Calculated properties

PBEsol run on In4Al2B2Sb3As5 (P1) finished: formation energy per atom = 0.07 eV atom⁻¹
PBE+D3(BJ) run on PbSi3C4 (Amm2), Imm2 order (remark: doubtful: it includes the strain energy of another functional's geometry) finished: formation energy per atom = 0.35 eV atom⁻¹
rVV10 run on InB5N3P3 (Amm2) finished: formation energy per atom = 0.01 eV atom⁻¹
PET-OMat-S (machine-learned potential) run on Cd5In3 (P3m1) (remark: doubtful: it relaxed to a cell whose proportions differ from the given one's by over 8%) finished: formation energy per atom = 0.01 eV atom⁻¹